First-principles data

- PdAs2O6 (P-31m), (11-20) surface, 7.4 Å film: r²SCAN IP 6.8 eV
- Rb₂Pt₃S₄(110) (Fmmm, orthorhombic), 5.5 Å thin film: GGA-PBEsol IP 3.5 eV
- MgCd₂ZnO₄(010) (C2/m, monoclinic), 6.3 Å thin film: r2SCAN+rVV10 IP 5.1 eV
- SrCaMgP2 (Cmc21), (010) surface, 8.2 Å film: r2SCAN+D3(BJ) IP 2.9 eV
- SrO, (101̄1) slab, approximately 15 Å thick, with Se on the outermost O sites: HSE06 IP 6.9 eV
- TiGa₂F₈(010) (C2/m, monoclinic), 3.4 Å thin film: r²SCAN IP 8.0 eV
- Mg₂Cd₃S₄Te(112̄0) (R3m, rhombohedral), 4.2 Å thin film: HISS IP 6.9 eV
- Sc₂SiS(112̄0) (R3̄m, rhombohedral), 3.7 Å thin film: HSE06 (remark: doubtful: this k-mesh is coarse for a metal) IP 4.6 eV
- Ge₅Te₆(110) (C2/m, monoclinic), 11.6 Å thin film: LDA IP 4.8 eV
- InGa₄P₅(100) (I4̄m2, tetragonal), 5.9 Å thin film: GGA-PBEsol IP 5.2 eV
- Rb2PdH2 (I4/mmm), (001) surface, 19.0 Å film: LDA IP 2.2 eV
- RaMg₂S₃(010) (Immm, orthorhombic), 13.0 Å thin film: GGA-PBEsol IP 4.7 eV
- Hg₂Zn₃Se₃Te₂(010) (Cm, monoclinic), 4.2 Å thin film: GGA-PBEsol IP 5.4 eV
- GdCuO₂(112̄0) (R3̄m, rhombohedral), 5.4 Å thin film: r²SCAN IP 3.4 eV
- In₂Sb₄Se₄Te₅ (Cm, monoclinic), atomically thin sheet, 1 ML: r2SCAN+D3(BJ)-ATM IP 5.3 eV
- K₂MoO₂S₂(001) (C2/c, monoclinic), 12.3 Å thin film: r²SCAN IP 6.1 eV